DFT results

crystal; space group; case; functional; remark; result
ZrO2:Mg (Pca2₁, 3.12% cation-site substitution, 1.56% of O sites vacant for charge balance); -; (001)-oriented film at 0% biaxial strain, single Zr31MgO63 special quasirandom structure; r2SCAN+rVV10; -; "V per cation 33.89 Å3; mean polar displacement of the anions from their fluorite sites 0.274 Å; mean of the two in-plane normal stresses (positive in tension) 0.0 GPa"
Al; Fm-3m; compressed along the [110] axis, cell otherwise free to relax; r2SCAN; -; compressive Cauchy stress at a compressive strain of 12% 29.9 GPa
reaction AlH3(N(CH3)3)* → AlH2(N(CH3)3)* + H* on Al-terminated θ-CuAl2(001) precovered with 1.1 acac per nm²; -; 1.83 nm² cell, acac: acetylacetonate; harmonic transition-state theory on r2SCAN+rVV10//rev-vdW-DF2; "the same calculation in rev-vdW-DF2 missed its lab check on clean surfaces' barriers; may be too fast, as any rise to the separated fragments isn't counted"; "log₁₀ of the forward rate constant kf (s⁻¹) at 200 °C 8.3; log₁₀ of the forward rate constant kf (s⁻¹) at 300 °C 9.2; log₁₀ of the forward rate constant kf (s⁻¹) at 400 °C 9.9; log10(reaction probability per collision from the gas) at 300 °C, site blocking by the layer ignored 0.0"
intermediate state in Si-O bond cleavage by H2SO4(aq) in SiO2 modeled as the cluster Si(OSiH3)(OH)2-OSiH3; -; "3 further explicit waters, etchant at 1 mol/L, its parts already together, associative path; at this point: adduct"; B3LYP-D4/C-PCM; -; Si-O bond distance (bond to the leaving group) 1.906 Å
gas-phase dissociative electron attachment e⁻ + GaMe3(AsH3) → GaMe2(AsH3)⁻ + CH3; -; -; B2GP-PLYP-D3(BJ)//ωB97X-D3(BJ); not checked against measurements; thermochemical threshold at 0 K 2.34 eV
RuCp2 adsorbed on a free monolayer of MoS2, with one top S in 16 missing; -; associative (non-dissociative) adsorption at 0.72 nm⁻²; HSE06-D3//r2SCAN+rVV10; "not checked against measurements; the gap nearly closes, so it's sensitive to the cell and method"; adsorption energy E_ads (negative = exothermic) -0.80 eV
ZrO2, tetragonal, S.G. P42/nmc, cation sites 3.12% La and 3.12% Nb; -; unstressed, disorder represented by a single Zr30LaNbO64 quasirandom cell; HSE06; the same calculation in r2SCAN+rVV10 missed its lab check; "mean static dielectric constant at fixed strain 54.1; smallest principal value of εr^S (static) 19.3; intermediate principal static dielectric constant at constant strain 68.0; largest principal static relative permittivity ε^S 74.8"
the reaction TiBr4* + SiCl3* → TiBr3* + SiBrCl3* on Si-terminated TiSi(210) (axes b < c < a); -; -; rev-vdW-DF2; "this method missed its lab check; close to its periodic image, so may depend on the cell's size; a lower path, on which other bonds change too, may exist; the barrier may be too low, as DFT didn't follow the whole path"; energy barrier measured from the isolated adsorbed reactants 1.78 eV
antiphase boundary on (1 1 0) with displacement vector 1/2[1 -1 0] in L12 Al3Li; -; -; r2SCAN; -; "excess volume per unit area 0.04 Å; smallest distance between two Li atoms 2.95 Å; shortest Li-Al contact 2.79 Å; smallest distance between two Al atoms 2.81 Å"
isolated neutral F–I diatomic system; -; lowest electronic state found, relative to the separated-atom limit; scalar-relativistic r2SCAN; not checked against measurements; "V(r = 0.2 Å) 8661.6 eV; V(r = 0.25 Å) 5334.4 eV; V(r = 0.3 Å) 3524.3 eV; V(r = 0.35 Å) 2455.9 eV; V(r = 0.4 Å) 1759.1 eV; V(r = 0.45 Å) 1273.7 eV"
α-quartz SiO2; P3221; interstitial Si, net spin 0 μB at charge +4 and 1 μB at charge +3, in a metastable form at charge +3; HISS; "one charge is never the lowest (negative U); an unsure charge correction; the carrier changes its orbital on the way; one vibration describes it poorly; such barriers missed their lab check, and real ones can be far lower"; Eb,p (classical, CC diagram, q = +3 before capture) 0.00 eV
uncharged aqueous species [Hf(C2H5NO2)(OH)4(H2O)]; -; "distorted octahedral, singlet, ligand bound by 1 carboxyl O, protonated at amine N; ligand, in any protonation state: glycinate"; B3LYP-D4/C-PCM with no outer waters; -; highest harmonic vibrational frequency 3847 cm⁻¹